Simulation summary

ZnHgCd2Te4 (space group No. 160), As_Te (next to 1 Cd and 3 Hg), 1-in-16 replacement | DFT (r2SCAN) | calculated widest gap near the Fermi level 0.585 eV | calculated gap between filled and empty levels 0.000 eV
Au (space group Im-3m), Y substituting for Au, 1 in 32 | DFT-LDA (remark: doubtful: it includes the strain energy of another functional's geometry) | substitution energy -2.63 eV
La6As3TeSe2 (space group No. 2), Cl_Se, 1-in-6 replacement | r2SCAN+D4 (remark: doubtful: it includes the strain energy of another functional's geometry) | substitution energy 0.58 eV
TiSrBaSe4 (space group No. 11), Vac_Ba⁰, 28-atom host supercell | DFT (r2SCAN) | mean outward shift of the defect site's first shell of neighbours 0.074 Å | largest shift of a host atom 0.266 Å
HgZn2O3 (space group Fdd2), (010) surface, 10.2 Å film | BEEF-vdW | ionization potential 5.91 eV
(10-11)-oriented TiCaO3 surface (space group No. 148), film thickness 13.1 Å | DFT (PBEsol) | electron affinity 1.54 eV
Ga6La3SiGe5 (space group No. 146) | hybrid DFT (HSE06) | formation energy -0.47 eV per atom
Mn3Si (space group Pmmn) | DFT (r2SCAN) | density of states within about 0.2 eV of the Fermi level 0.586 states/eV per atom | spin polarisation near the Fermi level -11.49 % | largest spin moment on one atom 2.496 μB [observed: Mn3Si (D0_3, Fm-3m): ordered moment = 1.72 μB (for Mn, 4.2 K, C site)]
CdMgSTe (space group No. 123) | HSEsol+SOC | calculated band gap 0.00 eV
(11-20)-oriented Ti4SiC2Sb surface (space group No. 187), film thickness 7.8 Å | hybrid DFT (HSE06) (remark: doubtful: it includes the strain energy of another functional's geometry) | surface energy 1.96 J/m²
MgSrBa2 (space group No. 123) | DFT (PBEsol) | formation energy -0.03 eV per atom
CdHgTe2 (space group Pmn21) | DFT (PBEsol) | volume 36.4 Å³ per atom